First-principles data

compound; space group; system; functional; remark; result
Ca2MgPd2; Immm; r2SCAN structure, axes a < b < c; r2SCAN; -; Sharvin conductance per unit area through the (111) plane 0.551 ×10¹⁵ S/m²
CsCl-type AlRu; -; r2SCAN structure; r2SCAN; -; "Sharvin conductance per unit area through the (001) plane 1.27 ×10¹⁵ S/m²; Sharvin conductance per unit area through the (110) plane 1.36 ×10¹⁵ S/m²; Sharvin conductance per unit area through the (111) plane 1.39 ×10¹⁵ S/m²"
AlPtY; Pnma; r2SCAN structure, axes b < a < c; HSE06; -; Sharvin conductance per unit area through the (111) plane 0.405 ×10¹⁵ S/m²
YCd3; Fm-3m; r2SCAN structure; LAK; -; "Sharvin conductance per unit area through the (001) plane 0.445 ×10¹⁵ S/m²; Sharvin conductance per unit area through the (110) plane 0.475 ×10¹⁵ S/m²; Sharvin conductance per unit area through the (111) plane 0.511 ×10¹⁵ S/m²"
SrLiGe₂; Pnma; r2SCAN structure, axes b < a < c; r2SCAN + spin-orbit coupling; -; "Sharvin conductance per unit area through the (001) plane 0.107 ×10¹⁵ S/m²; Sharvin conductance per unit area through the (100) plane 0.286 ×10¹⁵ S/m²; Sharvin conductance per unit area through the (010) plane 0.305 ×10¹⁵ S/m²; Sharvin conductance per unit area through the (110) plane 0.283 ×10¹⁵ S/m²; Sharvin conductance per unit area through the (101) plane 0.249 ×10¹⁵ S/m²; Sharvin conductance per unit area through the (011) plane 0.287 ×10¹⁵ S/m²"
D024 Pd₃Zr; -; r2SCAN structure; LAK; -; "Sharvin conductance per unit area through the (0001) plane 0.299 ×10¹⁵ S/m²; Sharvin conductance per unit area through the (10-10) plane 0.212 ×10¹⁵ S/m²; Sharvin conductance per unit area through the (11-20) plane 0.211 ×10¹⁵ S/m²; Sharvin conductance per unit area through the (10-11) plane 0.223 ×10¹⁵ S/m²"
GeP3; R-3m; r2SCAN structure; r2SCAN; -; "Sharvin conductance per unit area through the (0001) plane 0.405 ×10¹⁵ S/m²; Sharvin conductance per unit area through the (10-10) plane 0.293 ×10¹⁵ S/m²; Sharvin conductance per unit area through the (11-20) plane 0.301 ×10¹⁵ S/m²; Sharvin conductance per unit area through the (10-11) plane 0.326 ×10¹⁵ S/m²"
RhYGe; Pnma; r2SCAN structure, axes b < a < c; r2SCAN; -; Sharvin conductance per unit area through the (111) plane 0.360 ×10¹⁵ S/m²
TiLa₃Sb₅; P6₃/mcm; r2SCAN structure; r2SCAN; without dispersion, so weakly bound layers or chains may lie too far apart; "Sharvin conductance per unit area through the (0001) plane 0.300 ×10¹⁵ S/m²; Sharvin conductance per unit area through the (10-10) plane 0.142 ×10¹⁵ S/m²; Sharvin conductance per unit area through the (11-20) plane 0.143 ×10¹⁵ S/m²; Sharvin conductance per unit area through the (10-11) plane 0.271 ×10¹⁵ S/m²"
PtLa; Cmcm; -; TASK; not checked against measurements; "Sharvin conductance per unit area through the (111) plane 0.736 ×10¹⁵ S/m²; orientation-averaged ballistic conductance per unit area 0.684 ×10¹⁵ S/m²"
Ga₂Ir; Cmcm; r2SCAN structure, axes a < c < b; LAK; -; "Sharvin conductance per unit area through the (001) plane 0.189 ×10¹⁵ S/m²; Sharvin conductance per unit area through the (100) plane 0.580 ×10¹⁵ S/m²; Sharvin conductance per unit area through the (010) plane 0.179 ×10¹⁵ S/m²; Sharvin conductance per unit area through the (110) plane 0.558 ×10¹⁵ S/m²; Sharvin conductance per unit area through the (101) plane 0.550 ×10¹⁵ S/m²; Sharvin conductance per unit area through the (011) plane 0.177 ×10¹⁵ S/m²"
SrAl2H2; P-3m1; r2SCAN structure; HSE06; its Fermi surface is small, so slight doping could change this greatly; "Sharvin conductance per unit area through the (0001) plane 0.0285 ×10¹⁵ S/m²; Sharvin conductance per unit area through the (10-10) plane 0.0346 ×10¹⁵ S/m²; Sharvin conductance per unit area through the (11-20) plane 0.0346 ×10¹⁵ S/m²; Sharvin conductance per unit area through the (10-11) plane 0.0325 ×10¹⁵ S/m²"